HSE06 (partly with r²SCAN force constants) + T-matrix and Boltzmann transport run on monoclinic hafnium dioxide (space group P21/c, #14), C dopant on a Hf site, charge -4, C relaxed off the site, like an interstitial beside a vacancy, no free-carrier scattering, 1e20 defects/cm³, averaged over directions (remark: the same calculation in r2SCAN missed its lab check on dopants that give free carriers; the host's anharmonic force constants fit less well than usual) finished: lattice thermal conductivity κL at 300 K in the mass-only approximation for defect scattering = 12.2 W/mK